Crystal	Symmetry	Method	Electronic contribution to the dielectric constant	Refractive index	Birefringence	Below-gap reflectance	Electronic polarizability α<sub>e</sub> [Å³ per formula unit]
Sr<sub>3</sub>Ni<sub>2</sub>O<sub>6</sub>	R-3c	HSE06	4.55	2.13	0.177	0.131	18.1